Computed values

According to HSE06 on r²SCAN geometries, an O atom (bonded to 2 In, 1 Ga and 1 Zn; to 1 In, 1 Ga and 1 Zn without the defect; 3.95 Å from the defect) at an O vacancy (charge +2; the missing O was bonded to 2 In and 1 Ga; nearest metals Ga at 2.3 Å, In at 2.5 Å, Zn at 2.6 Å, In at 2.9 Å and Zn at 3.2 Å) in a-InGaZnO4 model prepared by cooling at 3 K/ps (remark: such values missed their lab check; a learned potential made the glass; includes a lasting rearrangement of the glass) has a NQCC C_Q for ¹⁷O of -2.20 MHz. According to RPBE//rev-vdW-DF2, the reaction CH3CHCHC* → CH3CCHC* + H* on Al-terminated Ni2Al3(10-11) (remark: not checked against measurements) has a surface reaction energy ΔE, each adsorbate in its own cell of 0.04 eV.